[MACE-MPA-0 (machine-learned potential)] tetragonal HfWO₄ (P4/mmm, no. 123), [001] axis strained by +1.5%, remaining dimensions unchanged: strain energy E_s = 4.021 meV per atom, uniaxial stress (tension positive) = 7.831 GPa
[GGA-PBEsol] triclinic lithium ditungstate (Li₂W₂O₇) (P1̄, no. 2), (001)-plane biaxial strain: +1%: strain energy E_s = 0.598 meV per atom, average in-plane stress (tensile positive) = 1.196 GPa
[GGA-PBEsol] tetragonal In₂GaAlN₄ (I4̄, no. 82), under +1.5% shear between [100] and [001]: strain energy E_s = 1.076 meV per atom, τ = 1.765 GPa
[GFN1-xTB (tight binding)] rhombohedral In₇P₅As₂ (R3m, no. 160), under biaxial strain of +1.5% in the (0001) plane, other dimensions fixed: strain energy E_s = 5.285 meV per atom, average in-plane stress (tensile positive) = 2.021 GPa
[PBEsol0] monoclinic rubidium molybdate, under uniaxial strain of +2.25% in the [100] direction (remark: doubtful: it includes the strain energy of another functional's geometry): strain energy E_s = 1.306 meV per atom
[PET-OMAD-S+D3(BJ) (machine-learned potential)] tetragonal PbSnO₂ (P4/nmm, no. 129), (001)-plane biaxial strain: -1.6%: strain energy E_s = 4.506 meV per atom, average in-plane stress (tensile positive) = -2.648 GPa
[GGA-PBEsol] TeMoO6, sheet, +1.5% biaxial strain in its plane: strain energy E_s = 3.313 meV per atom, mean in-plane stress (σ_xx + σ_yy)/2 (negative in compression) = 2.159 N/m
[SevenNet-0 (machine-learned potential)] zinc-blende gallium arsenide, under uniaxial strain of -0.8% in the [110] direction: strain energy E_s = 0.343 meV per atom, uniaxial stress (tension positive) = -0.577 GPa
[GGA-PBEsol] orthorhombic iron digermanide (FeGe₂) (Fmmm, no. 69), under biaxial strain of +2% in the (110) plane, other dimensions fixed (remark: doubtful): strain energy E_s = 11.75 meV per atom
[MACE-MPA-0 (machine-learned potential)] monoclinic LaScTa₂O₈ (Cm, no. 8), under uniaxial strain of +1% in the [100] direction: strain energy E_s = 0.442 meV per atom, uniaxial stress (tension positive) = 1.019 GPa
[LDA] LiNbO3-type lithium tantalate, under uniaxial strain of -0.5% in the [112̄0] direction: strain energy E_s = 0.176 meV per atom, uniaxial stress (tension positive) = -1.092 GPa
[MACE-MPA-0+D3(BJ) (machine-learned potential)] rhombohedral sodium niobate (NaNbO₃) (R3m, no. 160), under uniaxial strain of -0.8% in the [0001] direction: strain energy E_s = 0.376 meV per atom, uniaxial stress (tension positive) = -1.195 GPa